rhombohedral dibismuth triselenide (R-3m, No. 166), Sc at the Bi position, site fraction 1/14
functional: HSE06 hybrid DFT
calculated largest eigenvalue gap in the neighborhood of the Fermi level: 1.192 eV
calculated E_LUMO − E_HOMO: 1.192 eV
lab value: undoped Bi2Se3 (tetradymite, R-3m): band gap = 0.27 eV (298 K)

Cd4Sn5GeO16 (P-1, No. 2), neutral O vacancy defect (site 8 of 8), 26-atom simulation cell
functional: DD-RSH-CAM+SOC
calculated largest eigenvalue gap in the neighborhood of the Fermi level: 2.791 eV
calculated E_LUMO − E_HOMO: 2.791 eV

monoclinic cobalt metagermanate, Ga at the Ge position, site fraction 1/8
functional: r2SCAN0
remark: doubtful
calculated largest eigenvalue gap in the neighborhood of the Fermi level: 2.038 eV

In2GaAl5N8 (Cm), neutral N vacancy (site 8 of 8), 32-atom cell
functional: HSE06 hybrid DFT
remark: doubtful: the run may have ended in a false, metastable or unconverged electronic or spin state
calculated largest eigenvalue gap in the neighborhood of the Fermi level: 2.429 eV
cell spin magnetic moment: 0.000 μB
maximum atom-resolved spin moment: 0.000 μB

Hf2GeSiO8 (C2, No. 5), In at the Hf position (site 1 of 2), site fraction 1/4
functional: AM05
calculated largest eigenvalue gap in the neighborhood of the Fermi level: 3.880 eV
calculated E_LUMO − E_HOMO: 0.000 eV

SrZnBiSb (C2/m, No. 12), neutral Sb-on-Bi antisite defect, 32-atom simulation cell
functional: B1WC
remark: doubtful
calculated largest eigenvalue gap in the neighborhood of the Fermi level: 0.270 eV
calculated E_LUMO − E_HOMO: 0.270 eV

AuCuGa2O4 (P-6m2, No. 187)
functional: HSE06 hybrid DFT
calculated largest eigenvalue gap in the neighborhood of the Fermi level: 1.530 eV
calculated E_LUMO − E_HOMO: 1.530 eV

CsNiC2N2Cl (I4/mmm, No. 139), neutral Ni interstitial, 28-atom simulation cell
functional: HSE06 hybrid DFT
calculated largest eigenvalue gap in the neighborhood of the Fermi level: 1.884 eV
calculated E_LUMO − E_HOMO: 1.884 eV
cell spin magnetic moment: 4 μB
maximum atom-resolved spin moment: 1.621 μB